Computed values

transition-state theory on rev-vdW-DF2//r²SCAN+rVV10 (no better than guessing on published processes) predicts that the initial uptake of (2,4-dimethylpentadienyl)(ethylcyclopentadienyl)ruthenium after the inhibitor 3-hexyne (100 Pa; a layer with a one-molecule gap in each cell wherever it stays) on bare Ru(0001) versus methylated amorphous SiO₂ (a model of SiOCH), with 2.8 Si-CH₃ and 1.4 OH per nm² (P_prec = 10 Pa) (remark: this method missed its lab check on sticking probabilities; first steps on ideal surfaces, not a film's selectivity; one patch of a glass that a learned potential made; the slab may have a lower form; this approach missed its lab check on selectivity; uptake on Ru(0001) is rough; uptake on SiOCH may be too low) has a log10 of the uptake selectivity for Ru(0001) over SiOCH (ratio of rates) at 250 °C of -1.9 and a log10 of the uptake selectivity for Ru(0001) over SiOCH (ratio of rates) at 350 °C of -1.7.